DFT results

r2SCAN run on glassy InGaZnO₄, O atom (bonded to 3 In and 1 Zn; 3.17 Å from the defect) at an O vacancy holding two H (charge 0; as two H on metals; the missing O was bonded to 2 In and 1 Zn; nearest metals In at 2.0 Å, In at 2.4 Å, Zn at 3.2 Å, Ga at 3.3 Å and Ga at 3.6 Å) (remark: not checked against measurements; a learned potential made the glass; with the core hole its sign may differ) finished: O 1s binding energy shift without final-state effects, relative to the O average in the defect-free film = 0.16 eV, ΔE_B(O 1s, initial state) with respect to the same site in the defect-free cell = 0.16 eV
r2SCAN run on amorphous In-Ga-Zn oxide (In:Ga:Zn = 4:2:3), O atom (bonded to 2 In and 2 Zn; 3.57 Å from the defect) at interstitial H (charge -1; as H on metal; nearest metals In at 1.9 Å, Ga at 2.0 Å, Ga at 2.1 Å, Ga at 2.8 Å and Zn at 3.4 Å) (remark: not checked against measurements; a learned potential made the glass; usually not the lowest form at this charge; without the cell's charged background, about 0.2 eV higher per unit of positive charge; with the core hole its sign may differ) finished: O 1s binding energy shift without final-state effects, relative to the O average in the defect-free film = -0.55 eV, ΔE_B(O 1s, initial state) with respect to the same site in the defect-free cell = -0.01 eV